Simulation summary

amorphous SiO2 with 4.1 OH per nm², reaction W(CO)6 → W(CO)5* + CO at a full inhibitor layer of (dimethylamino)trimethylsilane (bound by SiMe3(NMe2) + H* → SiC3H9* + C2H7N; 2.8 per nm²), 1.45 nm² cell; rev-vdW-DF2//r2SCAN+rVV10 (remark: not checked against measurements; an unconfirmed saddle; one patch of a glass that a learned potential made; the slab has a lower form); TS energy relative to separated reactants 1.86 eV; activation barrier from the adsorbed state 2.32 eV; ΔE‡ shift of the TS level by the inhibitor (inhibited − uninhibited, best site on each) 1.14 eV
gaseous Mo(NMe2)4, name: tetrakis(dimethylamido)molybdenum; r2SCAN-D4//ωB97X-D3(BJ) (remark: not checked against measurements); vertical ionization energy 4.87 eV; adiabatic ionization potential 4.89 eV